At the rev-vdW-DF2 level, PtSiCSn (space group No. 160) (on the lattice of PbSiCSn) (remark: doubtful) shows a density of states within about 0.2 eV of the Fermi level of 0.288 states/eV per atom.
According to GGA-PBE, TaWTe4 (space group No. 187) has a density of states within about 0.2 eV of the Fermi level of 0.495 states/eV per atom.
According to GGA-PBEsol, ZrNiCu (space group P-62m) (+1.5% uniaxial strain along [1-100]) has a density of states within about 0.2 eV of the Fermi level of 0.707 states/eV per atom and an energy relative to the unstrained cell of 0.764 meV/atom.
According to DFT-LDA, InAlNSb (space group No. 160) (-1% biaxial strain in the (0001) plane) has a density of states within about 0.2 eV of the Fermi level of 0.281 states/eV per atom and a mean in-plane stress, positive in tension of -1.189 GPa.
At the GGA-PBEsol level, V3Al (space group No. 223) shows a density of states within about 0.2 eV of the Fermi level of 1.899 states/eV per atom.
According to DFT-LDA, TlBi2 (space group P6/mmm) has a density of states within about 0.2 eV of the Fermi level of 0.507 states/eV per atom and a mean Fermi velocity of 10.12 10⁵ m/s.
According to GGA-PBEsol, W2IrCu (space group Pmm2) has a density of states within about 0.2 eV of the Fermi level of 0.667 states/eV per atom and a mean Fermi velocity of 3.931 10⁵ m/s.
According to r²SCAN, CsHgMoS4 (space group No. 216) has a density of states within about 0.2 eV of the Fermi level of 0.571 states/eV per atom.
According to LAK, AlBNP (space group No. 160) has a density of states within about 0.2 eV of the Fermi level of 0.139 states/eV per atom.
At the DFT-LDA level, NbIr (space group P4/mmm) shows a density of states within about 0.2 eV of the Fermi level of 0.805 states/eV per atom and a mean Fermi velocity of 6.267 10⁵ m/s.
According to GGA-PBE, L12 Ni3Ge (space group No. 221) (on the lattice of Ni3Mn) (remark: doubtful) has a density of states within about 0.2 eV of the Fermi level of 0.471 states/eV per atom.
At the GGA-PBE level, ordered MnS0.5Te0.5 (space group No. 187) (remark: doubtful) shows a density of states within about 0.2 eV of the Fermi level of 0.139 states/eV per atom.
At the GGA-PBEsol level, Cu2OSe (space group No. 115) (+2.25% shear strain between [100] and [001]) shows a density of states within about 0.2 eV of the Fermi level of 0.438 states/eV per atom and a mean Fermi velocity of 4.727 10⁵ m/s.
At the GGA-PBEsol level, a sheet of VMo2S6 shows a density of states within about 0.2 eV of the Fermi level of 0.334 states/eV per atom, a spin polarisation near the Fermi level of 45.37 % and a largest spin moment on one atom of 0.324 μB.
According to GGA-PBE, YMo4N5 (space group No. 123) (-3% uniaxial strain along [001]) has a density of states within about 0.2 eV of the Fermi level of 0.724 states/eV per atom.
According to GGA-PBEsol, CoAuCu2Sn4 (space group No. 10) (-2% biaxial strain in the (001) plane) has a density of states within about 0.2 eV of the Fermi level of 0.500 states/eV per atom, an energy relative to the unstrained cell of 7.439 meV/atom and a mean in-plane stress, positive in tension of -2.989 GPa.